DFT results

We ran r2SCAN+rVV10 with HSE06 band edges on SnS$_2$ (0001) [P$\bar{3}$m1] covered by TiTc (100) [Pm$\bar{3}$m] (remark: this method failed a lab check: a barrier's change between two metals on one substrate) and found that its barrier height Φ$_{Bn}$ is 0.48 eV and its barrier height Φ$_{Bp}$ is 1.80 eV.
We ran r2SCAN+rVV10 with HSE06 band edges on BiGaO$_3$ (100) [Pcca] covered by W$_5$Si$_3$ (100) [I4/mcm] (remark: this method failed a lab check: a barrier's change between two metals on one substrate) and found that its barrier height Φ$_{Bn}$ is 0.51 eV and its barrier height Φ$_{Bp}$ is 2.44 eV.
When HfMo2 on Ge(110) is calculated with r2SCAN with HSE06 band edges (remark: this method failed its lab check), the barrier height Φ$_{Bn}$ is 0.31 eV and the barrier height Φ$_{Bp}$ is 0.34 eV.
We ran r2SCAN with hybrid band edges on a-TaO$_{2.14}$N$_{0.24}$ in contact with Ga$_2$AsSb (remark: a learned potential made the glass; this method failed its lab check) and found that its conduction band discontinuity ΔE$_c$ (positive if higher in TaO2.14N0.24) is 1.394 eV and its valence band discontinuity ΔE$_v$ (positive if higher in Ga$_2$AsSb) is 2.983 eV.
We ran r2SCAN+rVV10 with HSE06 band edges on a Mg (0001) coating on YTaO$_4$ (010) and found that its barrier height Φ$_{Bn}$ is 0.55 eV.
We ran r2SCAN with HSE06 band edges on the Y$_3$Ge$_5$–Si (111) interface and found that its barrier height Φ$_{Bn}$ is 0.16 eV and its barrier height Φ$_{Bp}$ is 0.96 eV.
When SrCuAs (10$\bar{1}$2) [P6$_3$/mmc] covered by PaIr$_3$ (110) [Pm$\bar{3}$m] is calculated with r2SCAN+rVV10 with HSE06 band edges (remark: this method failed a lab check: a barrier's change between two metals on one substrate), the barrier height Φ$_{Bn}$ is 0.59 eV and the barrier height Φ$_{Bp}$ is -0.07 eV.
When Zr2Si on AlSb(001) is calculated with r2SCAN with HSE06 band edges (remark: this method failed its lab check), the barrier height Φ$_{Bn}$ is 0.93 eV and the barrier height Φ$_{Bp}$ is 0.64 eV.
When the Zr$_3$Cu$_4$Si$_2$–ZnO (10$\bar{1}$0) interface is calculated with r2SCAN with HSE06 band edges (remark: this method failed its lab check), the barrier height Φ$_{Bn}$ is -0.01 eV and the barrier height Φ$_{Bp}$ is 2.50 eV.
When RuSb$_2$ (110) [Pnnm] covered by La (0001) [P6$_3$/mmc] is calculated with r2SCAN+rVV10 with HSE06 band edges (remark: this method failed a lab check: a barrier's change between two metals on one substrate), the barrier height Φ$_{Bn}$ is -0.06 eV and the barrier height Φ$_{Bp}$ is 0.58 eV.
When Al$_2$O$_3$ (01$\bar{1}$2) [R$\bar{3}$c] covered by VIr$_3$ (111) [Pm$\bar{3}$m] is calculated with r2SCAN+rVV10 with HSE06 band edges (remark: this method failed a lab check: a barrier's change between two metals on one substrate), the barrier height Φ$_{Bn}$ is 4.22 eV and the barrier height Φ$_{Bp}$ is 3.98 eV.
When the Fe$_3$Pt–4H-SiC (0001) interface is calculated with r2SCAN with HSE06 band edges (remark: this method failed its lab check), the barrier height Φ$_{Bn}$ is 1.48 eV and the barrier height Φ$_{Bp}$ is 1.66 eV.